First-principles data

With SCAN+rVV10, we obtain for Hf3Nb3Pd2 (Immm) (remark: doubtful: it includes the strain energy of another functional's geometry) a ΔEf of -0.25 eV per atom.
Calculations on Sr4Zn3HgAs4 (P1) with r2SCAN yield an electron band mass of 0.38 m_e.
With PBEsol, we obtain for CuAlSnS4 (I-4) (on the lattice of CuAlSnSe4) a theoretical direct gap Eg,dir of 0.874 eV.
With r2SCAN, we obtain for W2Ta (Cmcm) a N(E) within ~0.2 eV of EF of 0.409 states/eV per atom.
With PBEsol, we obtain for SnGe6Si (P3m1) (pressure: 1.5 GPa) a lowest optical-branch frequency at the BZ center (negative for an imaginary mode) of 39.68 1/cm.
With PBEsol, we obtain for TaAu3 (P4/mmm) a N(E) within ~0.2 eV of EF of 0.527 states/eV per atom, a mean carrier speed at the Fermi energy of 6.733 10⁵ m/s, a Drude ħω_p (rms average over x, y and z) of 6.606 eV, a Drude plasma frequency for light polarized in the basal plane of 7.206 eV, a c-axis unscreened plasma energy of 5.203 eV and a mean ρ0 × λ over crystal directions of 8.664 10⁻¹⁶ Ω m².
Calculations on ScLiGa2 (R-3m) with PBEsol yield a K0 of 65 GPa.
With PBEsol, we obtain for Gd3ScO (Pm-3m) (remark: not the ground state) a unit-cell parameter a of 4.827 angstrom, a density of 7.866 g/cm³ and an average nearest-neighbor distance ⟨dNN⟩ of 2.613 angstrom.